r²SCAN predicts that chalcopyrite BeSiAs2 (I-42d) has a shear modulus of 63.9 GPa and a Young's modulus (Y) of 153 GPa.
r²SCAN gives V6Ge2B (P-62m, #189) a shear modulus of 108 GPa and a Young's modulus (Y) of 273 GPa.
r²SCAN gives gamma'-MoC (P63/mmc, #194) a shear modulus of 224.3 GPa and a Young's modulus (Y) of 558 GPa.
r²SCAN gives V5MoGe2B (Amm2, #38) a shear modulus of 102 GPa and a Young's modulus (Y) of 261 GPa.
r²SCAN predicts that BaZn2Sn2 (P4/nmm) has a shear modulus of 26 GPa and a Young's modulus (Y) of 66 GPa.
r²SCAN gives CdSO4 (Cmcm) a shear modulus of 29 GPa and a Young's modulus (Y) of 76 GPa.
r²SCAN predicts that rock-salt ThN (Fm-3m) has a shear modulus of 91 GPa and a Young's modulus (Y) of 236 GPa.
r2SCAN+rVV10 gives Tl3BaInTe3 (Fmm2) a shear modulus of 8 GPa and a Young's modulus (Y) of 20 GPa.
PBE gives PrMgZn2 (Fm-3m) a shear modulus of 32 GPa and a Young's modulus (Y) of 80 GPa.
r²SCAN predicts that Mg2PdPtTe2 (P-4m2, #115) has a shear modulus of 26 GPa and a Young's modulus (Y) of 72 GPa.
r²SCAN predicts that CeOs2Si2 (I4/mmm, #139) (no spin) has a shear modulus of 91 GPa and a Young's modulus (Y) of 232 GPa.
r²SCAN predicts that V4WGaC4 (P-6m2, #187) has a shear modulus of 179 GPa and a Young's modulus (Y) of 437 GPa.
r²SCAN predicts that Mg3Ag8Ga5 (Pm-3m) has a shear modulus of 19 GPa and a Young's modulus (Y) of 52 GPa.
PBE predicts that MoNiAs (P-62m, #189) has a shear modulus of 77 GPa and a Young's modulus (Y) of 206 GPa.
r²SCAN gives RuCuZn2 (Fm-3m, #225) a shear modulus of 62 GPa and a Young's modulus (Y) of 166 GPa.
r²SCAN gives Ir3AgZn4 (Im-3m, #229) a shear modulus of 81.7 GPa and a Young's modulus (Y) of 216 GPa.
r²SCAN gives SrIrO3 (R-3c) a shear modulus of 63.9 GPa and a Young's modulus (Y) of 172 GPa.
r2SCAN+U gives 2H delafossite CuCrO2 a shear modulus of 61 GPa and a Young's modulus (Y) of 164 GPa.
PBE predicts that GdPt8 (R-3m) has a shear modulus of 51 GPa and a Young's modulus (Y) of 139 GPa.
r²SCAN gives NiIr (P4/mmm, #123) a shear modulus of 144 GPa and a Young's modulus (Y) of 373 GPa.
r²SCAN predicts that infinite-layer SrFeO2 has a shear modulus of 68 GPa and a Young's modulus (Y) of 172 GPa.
r²SCAN gives YBCS (Immm, #71) a shear modulus of 73 GPa and a Young's modulus (Y) of 185 GPa.
r2SCAN+U gives LaCu3Fe4O12 (Im-3) a shear modulus of 102.6 GPa and a Young's modulus (Y) of 264 GPa.
r²SCAN gives CrNi3B4 (Pm, #6) a shear modulus of 143 GPa and a Young's modulus (Y) of 367 GPa.